DFT results

formula; space group; case; method; result
BiIn2S4Sb; P2/m; -; PET-OMAD-S (machine-learned potential); formation energy -0.3 eV per atom
TaP; I41md; -1.6% uniaxial strain along [110]; revTPSS; "energy relative to the unstrained cell 5.503 meV/atom; uniaxial stress, positive in tension -7.081 GPa"
ordered LaCuGe0.5Sn0.5; P-6m2; -; DFT (LDA); formation energy -0.6 eV per atom
ordered Rb0.5K0.5S0.5Se0.5; P3m1; -; DFT-r2SCAN; highest zone-centre vibration of the computed cell 361.0 cm⁻¹